Simulation summary

## MoSSe (P-3m1)
PW91 results
remark: doubtful: it includes the strain energy of another functional's geometry
ΔE relative to the P-6m2 configuration: -3.189 meV per atom

## 2H-WSSe
optB88-vdW results
remark: doubtful: it includes the strain energy of another functional's geometry
ΔE relative to the P-6m2 configuration: -7.509 meV per atom

## MoSeTe (P3m1), P3m1 order with 7% unlike pairs
LDA results
remark: doubtful: it includes the strain energy of another functional's geometry
ΔE relative to the P-6m2 configuration: -1.868 meV per atom

## AlHf (Imma)
PBE results
remark: doubtful: it includes the strain energy of another functional's geometry
ΔE relative to the P-6m2 configuration: -185.1 meV per atom

## AlNi₄As₃ (P-3m1), P-3m1 chemical order, 25% hetero-pairs
r2SCAN results
remark: doubtful: it includes the strain energy of another functional's geometry
ΔE relative to the P-6m2 configuration: -0.201 meV per atom

## CdY₂Se₄ (P3m1), P3m1 chemical order, 50% hetero-pairs
MACE-MPA-0+D3(BJ) (machine-learned potential) results
ΔE relative to the P-6m2 configuration: 56.77 meV per atom

## WMo3N4 (P3m1), P3m1 order with 6% unlike pairs
PET-OMat-S (machine-learned potential) results
ΔE relative to the P-6m2 configuration: -22.32 meV per atom

## ordered MoS₀.₅Se₁.₅ (P-3m1), P-3m1 chemical order, 20% hetero-pairs
PBE+D3(BJ) results
ΔE relative to the P-6m2 configuration: -1.572 meV per atom

## AlMnVC (P3m1), P3m1 chemical order, 17% hetero-pairs
MACE-MPA-0 (machine-learned potential) results
ΔE relative to the P-6m2 configuration: -34.42 meV per atom

## HfMo2N3 (P63/mmc)
PET-OMat-S (machine-learned potential) results
ΔE relative to the P-6m2 configuration: -4.274 meV per atom